Compound, Symmetry, Theory, Result
Ga3La3Ge, Imm2, r2SCAN, average Bader charge of La 1.30 e; average Bader charge of Ga -0.93 e; average Bader charge of Ge -1.13 e
Mg2PtSn2, P-1, r2SCAN, "absorption cross section per particle volume (C_abs/V) for a small sphere immersed in water, 400 to 700 nm 14 μm²/μm³; absorption cross section per particle volume (C_abs/V) for a small sphere immersed in water, 700 to 1350 nm 6.7 μm²/μm³"
W2LaGe2C, P4/mmm, r2SCAN, number of 5d electrons per lanthanum atom in filled states 2.1; EF-referenced center of mass of the occupied La 5d partial DOS -3.43 eV; number of 4f electrons per lanthanum atom in filled states 0.2; EF-referenced center of mass of the occupied La 4f partial DOS -1.69 eV; number of 5d electrons per tungsten atom in filled states 4.9; EF-referenced center of mass of the occupied W 5d partial DOS -3.16 eV
Pd3Pt2Au, P4/mmm, r2SCAN, average Bader charge of Pd 0.12 e; average Bader charge of Pt -0.13 e; average Bader charge of Au -0.09 e